crystal, symmetry, system, method, remark, result
tetragonal Ni2CuAl3, #99, "neutral Cu-on-Al antisite (Cu_Al) (next to 8 Al, 1 Cu and 5 Ni), periodic cell with 24 atoms", DFT (PBEsol), -, density of states within about 0.4 eV of the Fermi level 0.364 states/eV per atom
trigonal Mo2S3Se, #156, "neutral Mo-site vacancy (V_Mo) (next to 6 S), 24-atom simulation cell, with respect to the elemental phases", DFT-LDA, doubtful: it includes the strain energy of another functional's geometry, defect formation energy 7.11 eV